Simulation summary

## C_O point defect close to the interface of amorphous Al₂O₃ on amorphous In₃GaZn₂O₈, a-In₃GaZn₂O₈ side of interface 1, d = 2.3 Å
TASK results
remark: one site in one model; shallow levels aren't counted; a nearby site is lower; a lower state of another sort isn't counted; includes a wider rearrangement of the stack
lowest-formation-energy charge state with the Fermi level at the valence band edge of amorphous In₃GaZn₂O₈: 6 e
stable charge q with the Fermi energy at the amorphous In₃GaZn₂O₈ conduction-band edge: 4 e